According to VASP (PBE, k-mesh), NV⁻ in diamond with back Si+Si+Si at (+2, +2, +2)% strain has a photon energy of the ZPL of 0.9838 eV, a Huang-Rhys (HR) factor S of 1.49 and a linear Stark dipole along the z axis of 3.08 D. According to ΔSCF with r2SCAN (spin-purified singlet), the substitutional carbon complex occupying B(-1,-2), B(0,-1), B(0,0), N(-1,-2), N(0,-1) and N(0,0) in hexagonal boron nitride strained by (+2, +2)% has a photon energy of the ZPL of 2.117 eV. According to our DFT code (PBE), 3C-SiC:OV⁰ at ε = (+0.8, +0.8, 0)% has a photon energy of the ZPL of 1.291 eV, a Huang-Rhys (HR) factor S of 0.957 and a linear Stark dipole along the z axis of -1.60 D. According to VASP (PBE, k-mesh), OV in its neutral charge state with germanium in the cap position in 3C-SiC subjected to a strain of (+0.5, +0.5, 0)% has a photon energy of the ZPL of 1.010 eV, a Huang-Rhys (HR) factor S of 1.15 and a spontaneous emission lifetime of 77.3 ns.